| Formula | Space group | Case | Method | 4-phonon to total scattering rate ratio τ_4ph⁻¹/τ_tot⁻¹ for heat-carrying modes with one element's mass rescaled (phonon BTE, r2SCAN, 300 K) [%] | κ-weighted median phonon MFP at 300 K with mass substitution on one element (Boltzmann transport, r2SCAN meta-GGA) [nm] | Lattice thermal conductivity along the a axis at 300 K from the Boltzmann transport equation in r2SCAN with the atomic mass of one element changed [W/mK] | b-axis lattice thermal conductivity at 300 K (BTE, r2SCAN) with the atomic mass of one element changed [W/mK] | Phonon thermal conductivity in the c direction at 300 K from the BTE with r2SCAN force constants and one element assigned a different mass [W/mK] |
|---|---|---|---|---|---|---|---|---|
| monoclinic SiTeS | P21/c | temperature: 300, mass of: Si, mass: 127.6 | Boltzmann equation in r2SCAN+rVV10, with Si's mass set to 127.6 | 13.2 | 25.0 | 0.88 | 1.44 | 2.67 |
| monoclinic Zn3SeS2 | Cc | temperature: 300, mass of: S, mass: 79.0 | Boltzmann equation in r2SCAN, with S's mass set to 79 | 15.1 | 119.1 | 19.72 | 18.00 | 19.44 |
| orthorhombic Ca2BiO6As | Cmc21 | temperature: 300, mass of: Bi, mass: 40.0 | Boltzmann equation in r2SCAN+rVV10, with Bi's mass set to 40 | 11.0 | 17.9 | 2.30 | 1.52 | 3.45 |
| tetragonal In3Hg2Ag3Te8 | P-4 | temperature: 300, mass of: Hg, mass: 65.4 | Boltzmann equation in r2SCAN+rVV10, with Hg's mass set to 65.4 | 33.4 | 52.5 | 1.02 | 1.02 | 1.04 |
| Mg2ZnS3 | Cc | temperature: 300, mass of: Zn, mass: 24.3 | Boltzmann equation in r2SCAN+rVV10, with Zn's mass set to 24.3 | 12.6 | 81.6 | 29.18 | 26.20 | 29.12 |